Calculated properties

Task: estimate the r2SCAN+rVV10 with HSE06 band edges result for PbTiO₃(100) (P4mm) contacted by Fe(100) (Im3̄m) (remark: this method failed a lab check: a barrier's change between two metals on one substrate).
Answer: barrier height ΦBn 1.01 eV and barrier height ΦBp 1.84 eV

Task: estimate the r2SCAN+rVV10 with HSE06 band edges result for Ir(111) on ZnF2(110) (rutile structure).
Answer: barrier height ΦBn 2.11 eV